Calculations on the (221) facet of NiCu2Zn (space group No. 123) (no spin) with r²SCAN yield an electron work function of 4.59 eV.